Computed values

Compound; Symmetry; Method; Remark; Volume [Å³/atom]
CrWCl6; R-3; PBEsol; not the ground state; 20.6
ordered CuInS1.5Te0.5; C2, No. 5; PET-OMat-S (machine-learned potential); -; 23.8